Calculated properties

crystal	space group	case	theory	remark	result
TiNb3CN3	No. 160	-	mTASK	-	density of states within about 0.2 eV of the Fermi level 0.337 states/eV per atom
MgAuIn	No. 216	tin on the indium site (SnIn), 1 out of 16	OFR2	doubtful: it includes the strain energy of another functional's geometry	substitution energy -0.13 eV
Pb4Sn3S4Se3	No. 8	neutral selenium vacancy defect (VSe) (site 2 of 3), supercell size: 42 atoms	r²SCAN	doubtful: the cells may differ in a second way, such as a distortion that only some of them made, so their differences needn't come from the stated change	theoretical widest gap near the Fermi level 0.397 eV; theoretical gap between filled and empty levels 0.397 eV
Ca2In2Bi3	No. 12	(001)-oriented surface, 10.5 Å thin film	HSE06	-	work function 3.92 eV